Simulation summary

We ran r2SCAN on interstitial Cu in C (Fd-3m) (charge -2, 1 unpaired electron) and found that its on-site force constant of Cu (softest direction) is 11.3 eV/Å², its on-site force constant of Cu (intermediate direction) is 34.7 eV/Å² and its on-site force constant of Cu (stiffest direction) is 52.0 eV/Å².
When Cu on Ga's site in alpha-Ga2O3 (R-3c) (neutral, 2 unpaired electrons) is calculated with PBEsol, the on-site force constant of Cu (softest direction) is 15.3 eV/Å², the on-site force constant of Cu (intermediate direction) is 17.5 eV/Å² and the on-site force constant of Cu (stiffest direction) is 17.5 eV/Å².